Simulation summary

Formula & Space group & Method & Remark & Enthalpy of formation [eV/atom] \\
\hline
Ca$_{5}$MgS$_{6}$ & No. 12 & DFT-PBEsol & - & -2.08 \\
GeSc$_{2}$Zn$_{3}$ & No. 166 & DFT-PBEsol & - & -0.45 \\
MgPb$_{2}$SnTe$_{4}$ & No. 10 & PET-OMat-S (machine-learned potential) & - & -0.47 \\
Ag$_{2}$HgS$_{3}$SiTe & No. 8 & MACE-MPA-0 (machine-learned potential) & - & -0.27 \\
Al$_{2}$AsGa$_{2}$N$_{3}$ & No. 156 & DFT-PBEsol & - & -0.52 \\
CeLiGe & P63/mmc & DFT-PBEsol & - & -0.52 \\
GeMg$_{3}$Se$_{8}$Zn$_{3}$ & No. 12 & DFT-PBEsol & - & -0.68 \\
AlKS$_{3}$ & No. 36 & PET-OMAD-S (machine-learned potential) & - & -0.77 \\
AgI$_{6}$InNaY & No. 146 & SCAN+rVV10 & - & -1.24 \\
Pb$_{3}$SSe$_{2}$SnTe & No. 25 & DFT-r2SCAN & - & -0.54 \\
CuHf$_{3}$Ru$_{2}$ & No. 123 & DFT-r2SCAN & - & -0.60 \\
Cs2HgSe & Fm-3m & vdW-DF2 & - & -1.07 \\
Ca2CuZn & R3m & r²SCAN+D3(BJ) & - & -0.12 \\
W4Cu3 & P6/mmm & PET-MAD-S 1.6 (machine-learned potential) & - & 0.32 \\
Hf2WB2 & P4/mbm & BEEF-vdW & - & -0.58 \\
Ga$_{2}$S$_{4}$Sr & No. 97 & DFT-HSE06 & doubtful: it includes the strain energy of another functional's geometry & -1.29 \\